Calculated properties

DFT-PBEsol gives spinel-type lithium molybdate a bulk modulus B of 70 GPa.
DFT-r2SCAN gives Ti2CdN (space group P63/mmc) a magnetic moment per atom of 0.0 μ_B/atom.